Simulation summary

DD-PBE0 on HSE06 geometries run on 4H-SiC (space group P63mc), fluorine interstitial next to a vacant silicon site (F_i–Va_Si), 4H, charge state 0, S = 3/2, hexagonal Si site, approximately Cs symmetry (remark: a state with opposed spins is lower; not HSE06's ground state) finished: combined contribution of all carbon atoms to the net spin magnetisation = 2.67 electrons, combined contribution of all fluorine atoms to the net spin magnetisation = 0.13 electrons, combined contribution of all silicon atoms to the net spin magnetisation = 0.20 electrons
DD-PBE0 on HSE06 geometries run on alpha-quartz SiO2 (space group P3221), nitrogen substituting for oxygen next to carbon substituting for oxygen (N_O–C_O), q = 0, S = 1/2, approximately C1 symmetry finished: combined contribution of all carbon atoms to the net spin magnetisation = 0.69 electrons, combined contribution of all nitrogen atoms to the net spin magnetisation = 0.16 electrons, combined contribution of all oxygen atoms to the net spin magnetisation = 0.08 electrons, combined contribution of all silicon atoms to the net spin magnetisation = 0.06 electrons
r2SCAN on HSE06 geometries run on diamond cubic Si (space group Fd-3m), carbon interstitial next to carbon on a lattice site (C_i–C_Si), spin-1/2 center with charge -1 and roughly C_2v symmetry finished: combined contribution of all carbon atoms to the net spin magnetisation = 0.62 electrons, combined contribution of all silicon atoms to the net spin magnetisation = 0.38 electrons
PBEsol on HSE06 geometries run on β-Si3N4 (space group P63/m), interstitial C, charge +1, spin 1/2, about C1 symmetry finished: combined contribution of all carbon atoms to the net spin magnetisation = 0.60 electrons, combined contribution of all nitrogen atoms to the net spin magnetisation = 0.26 electrons, combined contribution of all silicon atoms to the net spin magnetisation = 0.14 electrons
r2SCAN on HSE06 geometries run on cubic C (space group Fd-3m), oxygen-vacancy complex (Va_C–O_C), Q = -1, S = 3/2, point group ~Cs (remark: the ground state is unsure) finished: combined contribution of all carbon atoms to the net spin magnetisation = 2.87 electrons, combined contribution of all oxygen atoms to the net spin magnetisation = 0.13 electrons
DD-PBE0 on HSE06 geometries run on monoclinic HfO2 (space group P21/c), carbon substituting for oxygen next to carbon substituting for oxygen (C_O–C_O), net charge +1, electron spin 1/2, host O sites with 3 bonds to Hf averaging 2.08 Å and 3 averaging 2.08 Å, symmetry close to C1 finished: combined contribution of all carbon atoms to the net spin magnetisation = 0.53 electrons, combined contribution of all hafnium atoms to the net spin magnetisation = 0.29 electrons, combined contribution of all oxygen atoms to the net spin magnetisation = 0.17 electrons
PBEsol on HSE06 geometries run on cubic MgO (space group Fm-3m), carbon substituting for oxygen (C_O), q = +1, S = 3/2, near-Oh symmetry finished: combined contribution of all carbon atoms to the net spin magnetisation = 2.05 electrons, combined contribution of all magnesium atoms to the net spin magnetisation = 0.29 electrons, combined contribution of all oxygen atoms to the net spin magnetisation = 0.66 electrons
DD-PBE0 on HSE06 geometries run on sinoite (Si2N2O), vacant nitrogen site next to carbon substituting for nitrogen (Va_N–C_N), q = +3, S = 1/2, approximately C1 symmetry finished: combined contribution of all carbon atoms to the net spin magnetisation = 0.82 electrons, combined contribution of all nitrogen atoms to the net spin magnetisation = 0.08 electrons, combined contribution of all oxygen atoms to the net spin magnetisation = 0.06 electrons, combined contribution of all silicon atoms to the net spin magnetisation = 0.04 electrons
PBEsol on HSE06 geometries run on zinc-blende SiGe (space group F-43m), vacant silicon site next to carbon substituting for silicon (Va_Si–C_Si), ordered alloy, charge state +1, S = 1/2, approximately Cs symmetry (remark: sensitive to the k-mesh) finished: combined contribution of all carbon atoms to the net spin magnetisation = 0.05 electrons, combined contribution of all germanium atoms to the net spin magnetisation = 0.62 electrons, combined contribution of all silicon atoms to the net spin magnetisation = 0.33 electrons